| Formula | System | Theory | Remark | Result |
|---|---|---|---|---|
| Al adatom on the Al-terminated (001) surface of P21/m AuAl | ideally truncated crystal, lowest-energy surface termination, cell angle beta of 92 degrees | r2SCAN | not checked against measurements; its lowest form is Al on Au's site plus Au adatom; may include the magnetism of the slab's underside; this ideal face wouldn't be stable in equilibrium | effective attempt frequency ν* (Vineyard) for migration along [010] 5.7 THz; magnitude of the imaginary mode frequency at the saddle point for the hop along [010] 1.3 THz |
| Rh adatom on CsCl-structured RhAl(211) with mixed Al–Rh termination | without surface reconstruction | r2SCAN | not checked against measurements; uses lower magnetic states in which it wasn't relaxed; this ideal face wouldn't be stable in equilibrium | effective attempt frequency ν* (Vineyard) for migration along [01$\bar{1}$] 19 THz; magnitude of the imaginary mode frequency at the saddle point for the hop along [01$\bar{1}$] 2.8 THz |
| isolated Al adatom on cubic L1_2 Al$_3$Zr(111) with mixed Al/Zr termination | without surface reconstruction | r2SCAN | not checked against measurements; uses lower magnetic states in which it wasn't relaxed | attempt frequency (Vineyard) 14 THz; magnitude of the imaginary frequency along the reaction coordinate at the barrier top 1.3 THz |
| Ni adatom on Ni-terminated δ-Ni2Si(100) | lowest-energy termination, no surface reconstruction | r2SCAN | not checked against measurements | effective attempt frequency ν* (Vineyard) for migration along [010] 9.7 THz; magnitude of the imaginary mode frequency at the saddle point for the hop along [010] 1.7 THz |